DFT results

CH2CHCH2(ads) on NiSi(111) with Ni/Si termination by rev-vdW-DF2 → shortest bond from adsorbate C to surface Si 1.92 Å, C-H bond length within the adsorbate 1.10 Å, longest C-C bond length within the adsorbate 1.54 Å
adsorbed CH3CCHCCH2 on Si-terminated NiSi2(111) by rev-vdW-DF2 → shortest bond from adsorbate C to surface Si 1.88 Å, shortest bond from adsorbate C to surface Ni 2.09 Å, longest C-C bond length within the adsorbate 1.53 Å
cyclo[CH2CH2CHCHCH] adsorbate on tetragonal MoSi2(112) with Si termination by rev-vdW-DF2 (remark: the surface itself rearranges) → shortest bond from adsorbate C to surface Si 1.95 Å, longest C-C bond length within the adsorbate 1.57 Å
CH3C(CH2)NCHC adsorbed on Si-terminated CoSi2(111) by rev-vdW-DF2 → shortest bond from adsorbate C to surface Si 1.82 Å, shortest bond from adsorbate C to surface Co 1.96 Å, shortest bond from adsorbate N to surface Si 1.89 Å, shortest bond from adsorbate H to surface Co 1.76 Å, longest C-C bond length within the adsorbate 1.49 Å, longest C-N bond length within the adsorbate 1.43 Å
CH3NC on the Sc/Si-terminated ScSi(010) surface (c < a < b setting) by rev-vdW-DF2 → shortest bond from adsorbate C to surface Si 1.89 Å, shortest bond from adsorbate C to surface Sc 2.29 Å, shortest bond from adsorbate N to surface Sc 2.22 Å, longest C-N bond length within the adsorbate 1.46 Å, longest C-H bond length within the adsorbate 1.11 Å
Ti(cyclo[CCHCHCHCH])Cl3 adsorbed on Si-terminated C49-TiSi2(021) (axes a < c < b) by rev-vdW-DF2 → shortest bond from adsorbate C to surface Si 1.90 Å, longest Ti-C bond length within the adsorbate 2.38 Å, longest C-C bond length within the adsorbate 1.45 Å, longest Ti-Cl bond length within the adsorbate 2.24 Å
adsorbed CH3CH2CH on Si-terminated Mo3Si(110) by rev-vdW-DF2 → shortest bond from adsorbate C to surface Si 1.90 Å, shortest bond from adsorbate C to surface Mo 2.20 Å, longest C-H bond length within the adsorbate 1.11 Å, longest C-C bond length within the adsorbate 1.53 Å
tmm adsorbed on Si-terminated tetragonal WSi2(112), tmm: trimethylenemethane by rev-vdW-DF2 → shortest bond from adsorbate C to surface Si 1.96 Å, longest C-C bond length within the adsorbate 1.50 Å
adsorbed SiC on Si-terminated TaSi2(10-12) by rev-vdW-DF2 → shortest bond from adsorbate C to surface Si 1.87 Å, shortest bond from adsorbate C to surface Ta 2.28 Å, shortest bond from adsorbate Si to surface Si 2.42 Å, shortest bond from adsorbate Si to surface Ta 2.63 Å, C-Si bond length within the adsorbate 1.88 Å
CH3CH2CH2CH2 adsorbed on Si-terminated ZrSi2(021) (axes c < a < b) by rev-vdW-DF2 → shortest bond from adsorbate C to surface Si 1.94 Å, shortest bond from adsorbate C to surface Zr 2.82 Å, shortest bond from adsorbate H to surface Zr 2.23 Å, longest C-C bond length within the adsorbate 1.54 Å
C2H2 adsorbed on Ni-terminated δ-Ni2Si(100) (axes b < a < c) by rev-vdW-DF2 → shortest bond from adsorbate C to surface Si 1.99 Å, shortest bond from adsorbate C to surface Ni 2.04 Å, C-H bond length within the adsorbate 1.10 Å, C-C bond length within the adsorbate 1.41 Å
CH3C(C)C(C)CH3 on the Ru/Si-terminated CsCl-type RuSi(110) surface by rev-vdW-DF2 → shortest bond from adsorbate C to surface Si 1.82 Å, shortest bond from adsorbate C to surface Ru 2.10 Å, longest C-C bond length within the adsorbate 1.51 Å
ring species cyclo[C(CHCH3)CHCHCHCH] adsorbed on Si-terminated IrSi(011), axes ordered b < a < c by rev-vdW-DF2 → shortest bond from adsorbate C to surface Si 1.95 Å, shortest bond from adsorbate C to surface Ir 2.41 Å, longest C-C bond length within the adsorbate 1.52 Å
cyclo-CCCHCHCH_ads at the Co/Si-terminated CoSi(100) surface by rev-vdW-DF2 → shortest bond from adsorbate C to surface Si 1.91 Å, shortest bond from adsorbate C to surface Co 1.96 Å, longest C-C bond length within the adsorbate 1.52 Å, C-H bond length within the adsorbate 1.09 Å
CH2CH adsorbate on PtSi(011) with Si termination, indexed with axes b < a < c by rev-vdW-DF2 → shortest bond from adsorbate C to surface Si 1.86 Å, longest C-H bond length within the adsorbate 1.10 Å, C-C bond length within the adsorbate 1.34 Å
adsorbed CH2CHCH on Si-terminated Mo5Si3(110) by rev-vdW-DF2 → shortest bond from adsorbate C to surface Si 1.86 Å, shortest bond from adsorbate C to surface Mo 2.42 Å, longest C-H bond length within the adsorbate 1.10 Å, longest C-C bond length within the adsorbate 1.50 Å